{"formula": "Ru(0001)-(2×2) with 0.25 ML of O in hcp sites", "case": "Ti atom (in Br3Ti; bonded to 3 Br, and to O and 2 Ru of the surface) of reacted TiBr4 (split into Br3Ti (on O and Ru) and Br (on Ru)), coverage 0.99 per nm²", "xc": "r²SCAN+rVV10", "remark": "other products may be lower", "d_min(Ti–Br) [angstrom]": 2.39, "largest bond length d(Ti–Br) [angstrom]": 2.75, "adsorbate–surface Ti–O bond length [angstrom]": 1.71, "shortest Ti(adsorbate)–Ru(surface) bond length [angstrom]": 2.76, "max. Ti-Ru bond length (adsorbate-substrate) [angstrom]": 3.25, "z − z(top heavy atom of the adsorbate-free surface) [angstrom]": 1.3}
{"formula": "GaN", "case": "complex formed by cadmium substituting for gallium and arsenic substituting for nitrogen (Cd_{Ga}–As_{N}), charge 0, spin 1/2, about Cs symmetry, nucleus: N with 4 Ga at 1.94 to 1.96 Å, 3.2 Å from the atom with the most spin, mean of 2 alike", "xc": "r²SCAN on HSE06 geometries", "remark": "in a test radical the isotropic part was over 25% off the all-electron value", "isotropic hyperfine parameter A_iso of ¹⁴N [MHz]": 9.02, "¹⁴N dipolar HFCC A_dip (A∥ = A_iso + 2A_dip) [MHz]": 2.54}
{"formula": "polar Pca2₁ phase of ZrO2 with 6.25 cat.% Sn", "case": "(111) film at +2% biaxial strain, one quasi-random Zr30Sn2O64 cell, uniform polarization reversal with the polar and spacer layers swapping roles", "xc": "DFT-LDA", "remark": "not checked against measurements", "ΔE(reversed − initial), same dopant site occupancy [meV per formula unit]": 0.0, "½ΔP on switching, c-axis component [μC/cm²]": 48.0}
{"formula": "layered hexagonal (held flat) AlN with Mg on 16.7% of the cation sites and Sn on 16.7% of the cation sites", "case": "stress-free, one quasi-random Al32Mg8Sn8N48 cell", "xc": "r²SCAN+rVV10", "effective coordination number of nitrogen": 4.4, "mean bond length around N [angstrom]": 1.996}
{"formula": "amorphous In-Zn oxide (In:Zn = 5:1)", "case": "O atom (bonded to 2 In and 2 Zn; 3.73 Å from the defect) at interstitial H (charge +1; as a hydroxyl; nearest metals Zn at 2.3 Å, Zn at 2.3 Å, In at 2.5 Å, In at 2.6 Å and In at 2.7 Å)", "xc": "r2SCAN meta-GGA", "remark": "such values missed their lab check; a learned potential made the glass", "¹⁷O quadrupolar coupling constant C_Q [MHz]": -1.51, "electric-field-gradient (EFG) asymmetry η": 0.10}
{"formula": "amorphous Si2N2O with 1.7 NH2, 3.4 OH and 3.4 NH per nm²", "case": "reaction NH2* + H2O → OH* + NH3 (surface group's replacement), 1.18 nm² cell", "xc": "r²SCAN+rVV10", "remark": "one patch of a glass that a learned potential made", "q_Hirshfeld(reacting N) at the TS [e]": -0.20, "q_Hirshfeld(reacting O) at the TS [e]": -0.26, "q_Hirshfeld(reacting H) at the TS [e]": 0.10}
{"formula": "interstitial O near the interface of amorphous ZrO2 on amorphous SiO2", "case": "0.8 Å into the amorphous ZrO2 from interface 1, bonded to 2 O at charge +2, bonded to 3 Zr at charge -2", "xc": "TASK", "remark": "one site in one model; the defect moves or rebonds away from this site; not converged with the cell's size; its depth differs with its charge; the same calculation in HSE06 missed its lab check", "effective U for charge state +1 [eV]": 0.16, "effective U for charge state 0 [eV]": 1.23, "effective U for charge state -1 [eV]": -1.18}
{"formula": "hydroxylated α-cristobalite SiO2(101) (single silanols, 4.9 OH/nm²)", "case": "C atom (in C3H10NOSi; bonded to 3 H and N; one of 2 alike) of the adsorbed product of the step O-SiMe2(NMe2)* + H2O → O-SiMe(NMe2)(OH)* + CH4 (earlier: SiMe2(NMe2)2 binds at O-H and loses NMe2 as HNMe2), coverage 0.61 per nm²", "xc": "r²SCAN ΔSCF on r²SCAN+rVV10 geometries", "remark": "not checked against measurements; the product may have lower forms", "ΔBE(C 1s) relative to C bonded to 3 H and 1 N in Me2Si(NMe2)2(g) [eV]": 0.02}
{"formula": "gaseous ZrBr", "case": "name: zirconium monobromide", "xc": "binary-encounter-Bethe (BEB) theory on Hartree-Fock orbitals with an ωB97M-V threshold", "remark": "not checked against measurements; a ground state's spin is unsure", "ionization rate constant Kiz for Maxwellian electrons at Te = 2 eV [m³/s]": 2.2e-15, "ionization rate constant Kiz for Maxwellian electrons at Te = 3 eV [m³/s]": 9.8e-15, "ionization rate constant Kiz for Maxwellian electrons at Te = 5 eV [m³/s]": 3.8e-14, "ionization rate constant Kiz for Maxwellian electrons at Te = 10 eV [m³/s]": 1.3e-13}
{"formula": "polar orthorhombic (Pca21) Hf0.5Zr0.5O2 with Ho on 18.8% of the cation sites and compensating vacancies on 4.69% of the O sites", "case": "stress-free, one quasi-random Hf13Zr13Ho6O61 cell, single domain, axis 1 the long one and 3 along the polarization as counted from fluorite", "xc": "r²SCAN+rVV10", "remark": "not checked against measurements; the polar phase is strongly distorted; a more distorted form of the stress-free polar phase is lower; functionals disagree widely", "piezoelectric tensor element e33 [C m⁻²]": -0.14}
{"formula": "InSb (F-43m) with Sn replacing 6.25% of the In atoms (9.0×10²⁰ cm⁻³)", "case": "periodic array of neutral dopants, at the undoped r2SCAN+rVV10 lattice, no spin-orbit coupling", "xc": "LAK on r²SCAN geometries", "remark": "not checked against measurements", "doping-induced valence band edge shift (aligned at the host cores) [eV]": -0.063, "Bloch character retained by the valence band edge [%]": 99, "VBM weight on Sn [%]": 1.0, "change in CBM energy due to doping, with the host atom cores as reference [eV]": -0.182, "unfolded weight at the conduction band edge Ec [%]": 94, "Sn character at the bottom of the conduction band [%]": 4.8}
{"formula": "cubic TaC", "sg": "Fm-3m", "case": "V_Ta–I complex, I next to 6 C", "xc": "r2SCAN meta-GGA", "d_min(I-C) [angstrom]": 2.20, "off-center displacement of I from the vacancy at the nearest ideal Ta site [angstrom]": 0.00}
{"formula": "In-Ga-Zn oxide (amorphous, 1:4:1 metal atomic ratio)", "case": "Ga atom (bonded to 4 O; 2.69 Å from the defect) at interstitial H (charge -1; as a hydroxyl; nearest metals Ga at 2.3 Å, Ga at 2.4 Å, Ga at 2.6 Å, Ga at 2.7 Å and Ga at 2.8 Å)", "xc": "HSE06 on r²SCAN geometries", "remark": "such values missed their lab check; a learned potential made the glass; metals trap two of the electrons, and in HSE06 such forms are almost never as stable as charge +1; includes a lasting rearrangement of the glass", "C_Q (e²qQ/h) of ⁷¹Ga [MHz]": 19.0}
{"formula": "4H-SiC", "case": "complex formed by antisite silicon on the carbon sublattice and boron substituting for carbon (Si_{C}–B_{C}), in its lowest form at each charge", "xc": "r2SCAN meta-GGA", "remark": "not checked against measurements", "(+/0) level relative to the valence band maximum [eV]": 0.65, "pressure coefficient of ε(+1/0) − EV [meV/GPa]": 11, "d[EC − ε(+1/0)]/dP [meV/GPa]": -8}
{"formula": "ordered Hf0.5Zr0.5O2", "sg": "Pc", "case": "tantalum substituting for hafnium (Ta_{Hf}), polar orthorhombic phase, Hf and Zr in alternate (001) planes, charge 0, spin 1/2, about C1 symmetry, nucleus: O with 1 Ta at 2.04 Å, 1 Zr at 2.14 Å and 1 Hf at 2.15 Å, 2.04 Å from the atom with the most spin", "xc": "PBEsol on HSE06 geometries", "¹⁷O Fermi contact term [MHz]": 4.24, "axial component of the ¹⁷O hyperfine tensor, (A∥ − A_iso)/2 [MHz]": -2.80, "quadrupolar coupling constant χ of oxygen-17 [MHz]": 2.26, "spin density integrated over the atom's Voronoi cell [electrons]": 0.037}
{"formula": "a-GaZnO (Ga:Zn = 1:1)", "case": "Ga atom (bonded to 4 O; 3.81 Å from the defect) at an O vacancy holding one H (charge -1; as H on metal; the missing O was bonded to 1 Ga and 3 Zn; nearest metals Zn at 1.7 Å, Ga at 1.7 Å, Zn at 1.8 Å, Zn at 2.1 Å and Zn at 3.7 Å)", "xc": "LAK on r²SCAN geometries", "remark": "such values missed their lab check; a learned potential made the glass; it may ionize in a larger cell; metals trap two of the electrons", "C_Q (e²qQ/h) of ⁷¹Ga [MHz]": -11.3}